Calculated properties

formula  space group  system  method  volume [Å³/atom]
Si$_{3}$Ge$_{5}$O$_{16}$  P1  under 6 GPa  rigid-ion Morse (force field)  12.3
Mg$_{8}$SeTe$_{7}$  Pmm2  +1.5% [010] uniaxial strain  HSE06 hybrid DFT  32.9